Computed values

1. rock-salt ZnO (Fm-3m), neutral Zn vacancy, 32-atom cell, Zn-rich: PBEsol E_form 3.80 eV
2. TaPt2SSe5 (P3m1), neutral Pt vacancy (V(Pt)) (next to 3 S and 3 Se), 36 atoms per supercell, pure elements as reference: r2SCAN+SOC (remark: doubtful: it includes the strain energy of another functional's geometry) E_form 3.97 eV
3. titanium antimonide Ti3Sb (I4/mmm), neutral Ti vacancy (V(Ti)) (site 2 of 2), 36-atom supercell, Ti-rich conditions: PBEsol E_form 1.61 eV
4. Ti6Mo2SiC3 (C2), neutral Mo vacancy (V(Mo)), 24 atoms per supercell, pure elements as reference: PBEsol E_form 0.28 eV
5. Pb7SeTe6 (I4/mmm), neutral Te vacancy (V(Te)) (site 3 of 3), 28 atoms per supercell, pure elements as reference: PBEsol E_form 1.76 eV
6. Ge11Si (P1), neutral native Ge interstitial (Ge(i)), 36-atom supercell, Ge-rich conditions: PET-OMat-S (machine-learned potential) E_form 3.01 eV
7. Si3CGe2 (C2221), neutral Ge vacancy (V(Ge)) (site 2 of 2), 24 atoms per supercell, pure elements as reference: PBEsol E_form 2.09 eV
8. Hf3Zr3C2N4 (P3m1), neutral C vacancy (V(C)) (next to 6 Zr), 36 atoms per supercell, pure elements as reference: vdW-DF3-opt1 (remark: doubtful: it includes the strain energy of another functional's geometry) E_form 1.73 eV
9. SrCrF5 (C2/c), neutral F interstitial, 28-atom cell, from the pure elements: PBEsol E_form -1.37 eV
10. tin germanide Sn3Ge7 (I-4m2), neutral Ge vacancy (V(Ge)) (site 4 of 4), 30-atom supercell, Ge-rich conditions: MACE-MPA-0 (machine-learned potential) E_form 0.30 eV
11. SrCaNI (R3m), neutral Sr vacancy (V(Sr)), 28 atoms per supercell, pure elements as reference: SOGGA (remark: doubtful: it includes the strain energy of another functional's geometry) E_form 4.70 eV
12. gallium aluminum phosphide Ga5Al2P7 (Cm), neutral P-on-Al antisite (P(Al)) (site 1 of 2), 42 atoms per supercell, pure elements as reference: vdW-DF3-opt1 (remark: doubtful: it includes the strain energy of another functional's geometry) E_form 3.18 eV
13. Ta8Mo (I4/mmm), neutral C interstitial, 27-atom cell, from the pure elements: r2SCAN (remark: doubtful) E_form -1.09 eV
14. zirconium palladium antimonide Zr3Pd4Sb4 (I-42m), neutral Zr vacancy (V(Zr)) (site 1 of 2), 33 atoms per supercell, pure elements as reference: HSE06 (remark: doubtful: it includes the strain energy of another functional's geometry) E_form 4.67 eV
15. PtPd3 intermetallic (I4/mmm), neutral interstitial H atom (H(i)), 32-atom supercell, Pd-rich conditions: r2SCAN E_form 0.05 eV
16. MgLaZn2In intermetallic (I-4m2), neutral Zn-on-Mg antisite (Zn(Mg)), 25 atoms per supercell, pure elements as reference: PET-MAD-S 1.6 (machine-learned potential) E_form 0.10 eV